compound; symmetry; system; functional; remark; result
Sr2LaNbO6; P21/c, No. 14; electrons in the conduction band; r2SCAN + SOC; -; "Seebeck coefficient at 300 K (doping 1e+18 per cm³) -509 μV/K; Seebeck coefficient at 300 K (doping 1e+19 per cm³) -315 μV/K; Seebeck coefficient at 300 K (doping 1e+20 per cm³) -156 μV/K; Seebeck coefficient at 300 K (doping 1e+21 per cm³) -95 μV/K"
double perovskite Sr2MgMoO6; I4/m, No. 87; electrons in the conduction band; r2SCAN + SOC; -; "Seebeck coefficient at 300 K (doping 1e+18 per cm³) -633 μV/K; Seebeck coefficient at 300 K (doping 1e+19 per cm³) -436 μV/K; Seebeck coefficient at 300 K (doping 1e+20 per cm³) -246 μV/K; Seebeck coefficient at 300 K (doping 1e+21 per cm³) -101 μV/K"
β-ZrNI; -; holes; r2SCAN + SOC; The undoped crystal's own electrons and holes change the coefficient by 10 μV/K or more up to 10¹⁸ per cm³ at 600 K and up to 10¹⁹ at 900 K, and the second set's often at heavier doping and lower temperature too. Those values hang on the gap, and on giving electrons and holes the same relaxation time. r2SCAN usually makes a gap too narrow. HSE06 gives these bands a gap of 1.07 eV; "Seebeck coefficient at 300 K (doping 1e+18 per cm³) 441 μV/K; Seebeck coefficient at 300 K (doping 1e+19 per cm³) 248 μV/K; Seebeck coefficient at 300 K (doping 1e+20 per cm³) 89 μV/K; Seebeck coefficient at 300 K (doping 1e+21 per cm³) 22 μV/K"
cubic BaSi2; -; electrons in the conduction band; r2SCAN + SOC; The undoped crystal's own electrons and holes change the coefficient by 10 μV/K or more up to 10¹⁹ per cm³ at 300 K, up to 10²⁰ at 600 K and up to 10²¹ at 900 K, and the second set's often at heavier doping and lower temperature too. Those values, of which some even have their sign reversed, hang on the gap, and on giving electrons and holes the same relaxation time. r2SCAN usually makes a gap too narrow. HSE06 gives these bands a gap of 0.36 eV; "Seebeck coefficient at 300 K (doping 1e+18 per cm³) 71 μV/K; Seebeck coefficient at 300 K (doping 1e+19 per cm³) -350 μV/K; Seebeck coefficient at 300 K (doping 1e+20 per cm³) -220 μV/K; Seebeck coefficient at 300 K (doping 1e+21 per cm³) -77 μV/K"
SrCdGe; Pnma, No. 62; electrons in the conduction band; r2SCAN + SOC; The undoped crystal's own electrons and holes change the coefficient by 10 μV/K or more up to 10²⁰ per cm³ at 300 K, up to 10²⁰ at 600 K and up to 10²¹ at 900 K, and the second set's often at heavier doping and lower temperature too. Those values hang on the overlap, and on giving electrons and holes the same relaxation time. r2SCAN can close a real gap. HSE06 gives these bands no gap; "Seebeck coefficient at 300 K (doping 1e+18 per cm³) -24 μV/K; Seebeck coefficient at 300 K (doping 1e+19 per cm³) -25 μV/K; Seebeck coefficient at 300 K (doping 1e+20 per cm³) -35 μV/K; Seebeck coefficient at 300 K (doping 1e+21 per cm³) -41 μV/K"
SrZnO2; Pna21, No. 33; holes; HSE06 + SOC; The holes are so heavy that they may hop rather than move in bands, which the calculation assumes; "Seebeck coefficient at 300 K (doping 1e+18 per cm³) 804 μV/K; Seebeck coefficient at 300 K (doping 1e+19 per cm³) 606 μV/K; Seebeck coefficient at 300 K (doping 1e+20 per cm³) 408 μV/K; Seebeck coefficient at 300 K (doping 1e+21 per cm³) 214 μV/K"
Sr3SiO; Imma, No. 74; electrons in the conduction band; HSE06 + SOC; -; "Seebeck coefficient at 300 K (doping 1e+18 per cm³) -366 μV/K; Seebeck coefficient at 300 K (doping 1e+19 per cm³) -184 μV/K; Seebeck coefficient at 300 K (doping 1e+20 per cm³) -62 μV/K"
AlSiCN; P3m1, No. 156; holes; r2SCAN + SOC; -; "Seebeck coefficient at 300 K (doping 1e+18 per cm³) 603 μV/K; Seebeck coefficient at 300 K (doping 1e+19 per cm³) 405 μV/K; Seebeck coefficient at 300 K (doping 1e+20 per cm³) 215 μV/K; Seebeck coefficient at 300 K (doping 1e+21 per cm³) 72 μV/K"
BaSi2O5; Pnma, No. 62; holes; r2SCAN + SOC; The holes are so heavy that they may hop rather than move in bands, which the calculation assumes; "Seebeck coefficient at 300 K (doping 1e+18 per cm³) 729 μV/K; Seebeck coefficient at 300 K (doping 1e+19 per cm³) 531 μV/K; Seebeck coefficient at 300 K (doping 1e+20 per cm³) 334 μV/K; Seebeck coefficient at 300 K (doping 1e+21 per cm³) 150 μV/K"
AgCu2VSe4; P-42m; holes; HSE06 + SOC; -; "Seebeck coefficient at 300 K (doping 1e+18 per cm³) 523 μV/K; Seebeck coefficient at 300 K (doping 1e+19 per cm³) 331 μV/K; Seebeck coefficient at 300 K (doping 1e+20 per cm³) 170 μV/K; Seebeck coefficient at 300 K (doping 1e+21 per cm³) 50 μV/K"
Hg2Cr2O8·H2O; C2/c, No. 15; electrons in the conduction band; HSE06 + SOC; -; "Seebeck coefficient at 300 K (doping 1e+18 per cm³) -716 μV/K; Seebeck coefficient at 300 K (doping 1e+19 per cm³) -518 μV/K; Seebeck coefficient at 300 K (doping 1e+20 per cm³) -320 μV/K; Seebeck coefficient at 300 K (doping 1e+21 per cm³) -123 μV/K"
RbGaCl4; Pnma; holes; r2SCAN + SOC; The holes are so heavy that they may hop rather than move in bands, which the calculation assumes; "Seebeck coefficient at 300 K (doping 1e+18 per cm³) 725 μV/K; Seebeck coefficient at 300 K (doping 1e+19 per cm³) 526 μV/K; Seebeck coefficient at 300 K (doping 1e+20 per cm³) 328 μV/K; Seebeck coefficient at 300 K (doping 1e+21 per cm³) 132 μV/K"